DFT results

Task: estimate the LDA on r2SCAN+rVV10 geometries result for a free-standing (100) film of 6 cation layers cut from monoclinic (P21/c) ZrO2 (with 1 H2O taken up on each face per 28 Å² cell) (remark: the same calculation in r2SCAN+rVV10 missed its lab check).
Answer: γ_surf (mean of both faces, relative to the crystal and free H2O at 0 K) 0.6 J/m^2 and ΔE_ads per H₂O vs. the bare slab (exothermic if negative) -2.046 eV

Task: estimate the r2SCAN+rVV10 result for a slab model of the monoclinic HfO₂ (100) surface (P21/c, free-standing, 6 cation layers) (1 NH₃ adsorbed on each surface per 27 Å² cell) (remark: not checked against measurements).
Answer: γ_surf (mean of both faces, relative to the crystal and free NH3 at 0 K) 1.1 J/m^2, total energy referenced to the bulk monoclinic (P21/c) crystal and isolated NH₃ molecules at T = 0 K 325.3 meV per cation and ΔE_ads per NH₃ vs. the bare slab (exothermic if negative) -1.787 eV

Task: estimate the PBEsol on r2SCAN+rVV10 geometries result for a Pca2_1 Hf₀.₅Zr₀.₅O₂ (100) slab in vacuum (6 cation layers) (polar axis: c, ordering: alternate Hf and Zr planes, adsorbate loading per face: 2 HF per 26 Å²) (remark: not checked against measurements).
Answer: γ_surf (mean of both faces, relative to the crystal and free HF at 0 K) -0.8 J/m^2, total energy referenced to the bulk monoclinic (P21/c) crystal and isolated HF molecules at T = 0 K -161.5 meV per cation, E(parent bulk) − E(monoclinic P21/c bulk) 55.2 meV per cation and ΔE_ads per HF vs. the bare slab (exothermic if negative) -1.879 eV